Computed values

When the 180° domain wall on (100) in polar orthorhombic (Pca21) ZrO₂ (with the tetragonal pattern reversed and the polar layers in register, strained across the polar axis by -3% along a and 0% along b) is calculated with HSE06 on r2SCAN+rVV10 geometries (remark: not checked against measurements), the DW energy is 218.7 mJ/m² and the energy barrier for rigid translation of the entire wall by one step, O crossing the cation plane is 33.2 mJ/m².
We ran r2SCAN+rVV10 on the 180° domain wall on (010) in polar orthorhombic (Pca21) HfO₂ (reversed tetragonal pattern, in-register polar layers, locally Pbca, under +1% biaxial strain across the polar axis) (remark: not checked against measurements) and found that its DW energy is -16.8 mJ/m², its barrier for the whole wall to move one step, with oxygen staying in its cation tetrahedron is 664.1 mJ/m², its critical electric field for barrier-free sideways motion of the whole domain boundary at 0 K, with no O leaving its cation tetrahedron is 46 MV/cm, its polarization step across the wall, oxygen staying in its cation tetrahedron is 101.3 μC/cm2 and its dilatation normal to the domain wall is -3 pm.
When the 180° domain wall on (010) in polar orthorhombic (Pca21) Hf₀.₅Zr₀.₅O₂ (with the tetragonal pattern reversed and the polar layers in register, which is locally Pbca, cations ordered in planes that alternate along c, at -2% biaxial strain across the polar axis) is calculated with DFT (r2SCAN) (remark: not checked against measurements), the DW energy is -60.6 mJ/m², the barrier for the whole wall to move one step, with oxygen staying in its cation tetrahedron is 447.3 mJ/m² and the polarization step across the wall, oxygen staying in its cation tetrahedron is 117.6 μC/cm2.